DFT results

Calculations on P-3m1 CaMg2Sb2(0001) on R-3 CaSnO3(0001) with r2SCAN+rVV10 with HSE06 band edges yield a valence-band edge of CaMg2Sb2 above that of CaSnO3 of 4.69 eV and a conduction-band edge of CaMg2Sb2 above that of CaSnO3 of 1.06 eV.

With r2SCAN with hybrid band edges, we obtain for amorphous Be2La2O5 on Si3Ge (remark: a learned potential made the glass; this method failed its lab check) a ΔEc (Be2La2O5 relative to Si3Ge) of 2.441 eV and a ΔEv (barrier for holes) of 2.543 eV.

Calculations on a-SiO2/largely crystalline HfO2 with a mixed BO_x–BiO_x layer (50% B, 50% Bi) with r2SCAN with HSE06's opening (remark: a learned potential made the glass) yield a computed electronic band gap of the slab model of 4.520 eV.

With DFT (r2SCAN), we obtain for Sc3Si5(11-20)/Si(001) interface with C substituted for Si (0.56×10¹⁴ per cm²) (remark: another sort of site lies lower; an idealized interface; this method failed its lab check) a segregation energy relative to bulk silicon of -0.57 eV, an E(solute at interface) − E(solute in bulk Sc3Si5) of -1.06 eV and a change in electron barrier height upon doping of 0.07 eV.

Experiment gives TaSi2 on Si a Schottky barrier for electrons of 0.59 eV ((100) face, n-type Si, polycrystalline silicide) and a Schottky barrier for holes of 0.52 eV (p-type). Calculations on the TaSi2/Si (001) metal-semiconductor junction with r2SCAN with HSE06 band edges (remark: this method failed its lab check) yield an n-type barrier height of 0.57 eV and a p-type barrier height of 0.55 eV.

With DFT (r2SCAN), we obtain for La dopant on the interfacial Ni site of the NiSi(101)/Si(111) contact (0.97×10¹⁴ per cm²) (remark: another sort of site lies lower; an idealized interface; this method failed its lab check) an E(solute at interface) − E(solute in bulk NiSi) of -4.59 eV and a change in electron barrier height upon doping of -0.09 eV.

With r2SCAN+rVV10, we obtain for V2O5 (001) with a Co2Si (001) overlayer (remark: this method failed a lab check: work of separation) a work of separation per unit area of 1.33 J/m2.

With r2SCAN+rVV10, we obtain for CaF2 (111) with an Ag2SO4 (001) overlayer a work of separation per unit area of 0.55 J/m2, a shortest film–substrate distance of 2.25 Å and an interface dipole (ID) of 0.61 eV.

With r2SCAN+rVV10 with HSE06 band edges, we obtain for Sn (100) on a β-silicon nitride-type Si3N4 (10−10) substrate an n-type barrier height of 3.58 eV.

With DFT (r2SCAN), we obtain for ScRu on 4H-SiC(000-1) an interface energy E_int of 1.12 J/m2.

Calculations on MoGe2 (100) with a PdGe (101) overlayer with r2SCAN+rVV10 yield a work of separation per unit area of 3.59 J/m2, a shortest film–substrate distance of 2.49 Å and a contact potential difference V_CPD of -0.03 eV.

With r2SCAN+rVV10, we obtain for hexagonal CdS (10-10) with a BaS3 (100) overlayer a work of separation per unit area of 0.94 J/m2, a shortest film–substrate distance of 2.56 Å and an interface dipole (ID) of -0.35 eV.